ferroelectric orthorhombic HfO₂, (N_O–N_O) defect complex, charge -1, spin 1/2, on the O site with 3 Hf at a mean 2.10 Å and the O site with 4 Hf at a mean 2.18 Å, about C1 symmetry, nucleus: N with 4 Hf at 2.08 to 2.17 Å, part of the defect, 2.77 Å from the atom with the most spin by HSE06 hybrid DFT (remark: this charge is never the stable one; the electron may be partly the host's own) => l = 1 component of the spin population in the atom's PAW sphere 0.045 electrons
(101)-oriented alpha-cristobalite SiO₂ with a silanol number of 4.9 OH/nm2 (all single silanols), reaction O-H* + SnEt4 → O-SnEt3* + C2H6 (first ligand exchange), cell area 1.63 nm² by HSE06-D3(BJ)//r2SCAN+rVV10 with a ωB97M-V cluster correction (remark: r2SCAN+rVV10 missed its lab check on barriers) => barrier height ΔE‡ referenced to the adsorbed reactant state 1.21 eV, energy of the transition state with respect to the infinitely separated reactants 0.46 eV, reverse barrier height measured from the adsorbed product state 2.28 eV, overall barrier height including desorption, max(Ej − Ei) over all states i and later states j 1.21 eV
uncovered (111) face of iridium, N atom (in C4H12N2Si; bonded to 2 C and Si) of reacted SiH2(NMe2)2 (split into C4H12N2Si (on Ir) and 2 × H (on Ir)), 0.98 nm⁻² coverage by PBEsol ΔSCF on r2SCAN+rVV10 geometries (remark: not checked against measurements; other products may be lower) => core-level N 1s binding-energy shift (relative to N bonded to 2 C and Si in gaseous SiH2(NMe2)2, after adding the adsorbate-free surface's work function) -0.20 eV
the reaction cyclo[CH2CHCHCHCHCHCHCH]* → cyclo[CCHCH2CHCHCHCHCH]* + H* on Rh(100) by harmonic transition-state theory on optB88-vdW//rev-vdW-DF2 (remark: the same calculation in rev-vdW-DF2 missed its lab check on barriers) => log10 k_fwd (s⁻¹) at 200 °C 6.3, log10 k_fwd (s⁻¹) at 300 °C 7.5, log10 k_fwd (s⁻¹) at 400 °C 8.4, log₁₀(k_−1/s⁻¹), reverse step, per site with θ = 1 for each reacting adsorbate, T = 300 °C 8.8
α-Al₂O₃, (Ga_Al–Cuᵢ) defect complex, charge 0, spin 1/2, about C3 symmetry, nucleus: O with 3 Al at 1.84 to 2.04 Å and 1 Ga at 1.92 Å, 1.92 Å from the atom with the most spin, mean of 3 alike by DD-PBE0 on HSE06 geometries (remark: this charge is never the stable one) => Fermi contact hyperfine coupling a_iso of ¹⁷O -38.5 MHz, ¹⁷O anisotropic hfi parameter (A∥ − a)/2 -5.81 MHz, ¹⁷O quadrupolar coupling constant CQ 2.83 MHz, Voronoi spin population of the atom 0.033 electrons
hydrogen-passivated Si(100)-2×1 surface with one H bonded to each dimer Si atom, reaction Si-H* + Y(MeCp)3 → Si-Y(MeCp)2* + MeCpH (ligand exchange on a hydrogen-ended surface), cell area 1.18 nm² by HSE06-D3(BJ)//r2SCAN+rVV10 (remark: not checked against measurements) => barrier height ΔE‡ referenced to the adsorbed reactant state 1.04 eV, energy of the transition state with respect to the infinitely separated reactants 0.26 eV, reverse barrier height measured from the adsorbed product state 0.05 eV, overall barrier height including desorption, max(Ej − Ei) over all states i and later states j 1.36 eV
a-In–Ga–Zn–O with cation ratio In:Ga:Zn = 1:3:6, Zn atom (bonded to 4 O; to 5 O without the defect; 3.45 Å from the defect) at an O vacancy with one H 3.7 Å away (charge -1; as H on metal; the missing O was bonded to 1 Ga and 3 Zn; the metals nearest to the vacant site are Ga at 1.3 Å, Ga at 1.7 Å, Zn at 2.3 Å, Zn at 3.3 Å and Zn at 3.4 Å) by r2SCAN meta-GGA (remark: not checked against measurements; a learned potential made the glass; metals trap two of the electrons, and in HSE06 such forms are almost never as stable as charge +1; without the cell's charged background, about 0.2 eV higher per unit of positive charge; with the core hole its sign may differ) => initial-state zinc 1s core-electron binding energy minus its mean value in the film without defects 0.21 eV, initial-state chemical shift of the Zn 1s XPS binding energy from the same atom's defect-free value 0.10 eV
Mn substituting for Al at the Σ5 (210)[001] symmetric tilt grain boundary in CsCl-type NiAl, 1.36 solute atoms per nm² by PBEsol + Landauer transport (remark: the same calculation in r2SCAN missed its lab check on pure metals' clean boundaries; what a magnetic solute adds depends strongly on the functional; may not be converged) => specific resistance of the spin-up channel 1.65 fΩ m², AR_↓ 1.69 fΩ m²
interstitial O in amorphous In-Ga-Zn-O with an In:Ga:Zn atomic ratio of 3:2:1, relative to (1/2)O₂ with EF at the CB minimum, site whose relaxed q = 0 state is a peroxy group, bonds in Å: first O to Ga 1.88 and In 2.26, second O to In 2.10 and 2.24 by r2SCAN meta-GGA (remark: a learned potential made the glass; not checked against measurements, and a related check on crystals missed; one site in one model) => defect formation energy E^f[X^q] for q = 0 0.68 eV, defect formation energy E^f[X^q] for q = -2 -0.87 eV
wurtzite GaN (P6₃mc), Re_Ga center, 1 × 10^20 defects per cm^3, each with charge +2 and 2 unpaired electrons, no scattering by free carriers, mean over crystal directions by PBEsol (partly with r2SCAN force constants) + T-matrix and Boltzmann transport (remark: the same calculation in r2SCAN missed its lab check on dopants that give free carriers; the defect's scattering is probably a little low; leaves out scattering by the defect's spin or reorientation; from a small supercell, whose images affect the defect strongly) => lattice thermal conductivity at 300 K with a boundary scattering length of 20 nm 14.5 W/m-K, lattice thermal conductivity at 300 K with a boundary scattering length of 100 nm 28.1 W/m-K, lattice thermal conductivity at 300 K with a boundary scattering length of 1000 nm 46.2 W/m-K
hydrogen-free silicon oxycarbide glass with 9 atomic percent carbon (simulated as Si₄₂C₁₀O₆₄), reaction Si-O + HBr → Si-Br + H-O of one molecule with one Si-O bond, site selected as typical, Si–O distance 1.63 Å, first shell of 4 O for the attacked Si and 2 Si for the leaving O, Si–O–Si = 134° by r2SCAN+rVV10 (remark: barely checked against measurements; the glass is a bond-switching model; probably about 0.2 eV too low, to judge by coupled cluster on molecules; the attacked bond doesn't fully break) => ETS (vs. free gas + empty glass) 1.90 eV, ETS − E(lowest state of the molecule beside the bond) 2.30 eV
gas-phase silylation reaction PtCl₂(CO)₂ + SiHCl₃ → Pt(SiCl₃)Cl(CO)₂ + HCl by r2SCAN-D4//ωB97X-D3(BJ) (remark: not checked against measurements; a lower saddle may exist) => TS enthalpy at 298 K relative to separated reactants (singlet pathway, step 1 of 2) 116.8 kJ mol⁻¹
O_i migration along the (101) twin boundary of MnP-structure NiSi by DFT (PBEsol) (remark: not checked against measurements; some host atoms leave their sites in the lowest form) => migration barrier Em, [010] direction 1.40 eV, migration barrier Em, [-101] direction 1.56 eV, minimum migration barrier over directions, relative to the bulk value 0.85 eV, migration barrier in the easiest direction minus the bulk's, plus the segregation energy -0.89 eV
Ta (Im-3m), Ar_Ta at the 1/2⟨111⟩ edge dislocation, b = 1/2⟨111⟩, ξ ∥ ⟨112⟩, (110) glide plane, defect repeated periodically every 8.0 Å along the line by DFT (PBEsol) => shortest interatomic distance to Ar at the core 2.68 Å, q_Löwdin(Ar) at the dislocation core 0.38 e, lowest-energy site to core center distance 2.0 Å, excess Voronoi volume of the lowest-energy site, evaluated in the undecorated dislocation core 11.5 %